DFT results

crystal, space group, system, theory, valence band maximum below the vacuum level [eV]
Na2AgAs, Cmcm, (100) surface, r2SCAN+rVV10, 2.77
MoMgO4 (110) surface, "P-1, no. 2", -, DFT-r2SCAN, 8.51
PbS2 (112) surface, "I4/mcm, no. 140", -, DFT-r2SCAN, 4.32
CrIn14Ge6S28 (001) surface, "P-1, no. 2", -, DFT-r2SCAN, 4.97
Mo3Ta4Te14 (0001) surface, "P-62c, no. 190", -, r2SCAN+rVV10, 5.17
BiNaS2 (10-14) surface, "R-3m, no. 166", -, DFT-r2SCAN, 4.99
ZrPb2O4 (110) surface, "P42/mbc, no. 135", -, DFT-r2SCAN, 4.78
Hg2GeO4 (001) surface, "Fddd, no. 70", -, DFT-r2SCAN, 7.25
CuAu-I-type GaSb0.5As0.5 (112) surface, -, -, r2SCAN+rVV10, 4.86
WTaCsN4 (0001) surface, "R-3m, no. 166", -, r2SCAN+rVV10, 3.56
Cu2AgLiI4 (102) surface, "I-42m, no. 121", -, DFT-r2SCAN, 5.40
Ca3(AsO4)2, C2/c, (10-2) surface, DFT-r2SCAN, 7.31
MgCa2Te3 (10-1) surface, "C2/m, no. 12", -, r2SCAN+rVV10, 5.00
Li2In4GaAlSb4Te4, P-42m, (001) surface, r2SCAN+rVV10, 4.34
monazite-type LaAsO4 (110) surface, -, -, DFT-r2SCAN, 7.40
YSeF (010) surface, "Cmcm, no. 63", -, DFT-r2SCAN, 5.36
MgTiGe3O9, P-1, (10-3) surface, DFT-r2SCAN, 7.85
α-B2O3 (01-11) surface, "P3121, no. 152", -, DFT-r2SCAN, 8.48
LaCaSiO3N (121) surface, "Pnma, no. 62", -, DFT-r2SCAN, 4.29
BiAsO3 (101) surface, "P2/c, no. 13", -, DFT-r2SCAN, 5.75
MgSb2S4 (001) surface, "C2/m, no. 12", -, DFT-r2SCAN, 5.66
AuBa2O3 (100) surface, "Cmcm, no. 63", -, r2SCAN+rVV10, 2.97
Ta2Sr2O7 (010) surface, "Cmcm, no. 63", -, DFT-r2SCAN, 6.74
ScH2Br (100) surface, "P21/c, no. 14", -, DFT-r2SCAN, 6.60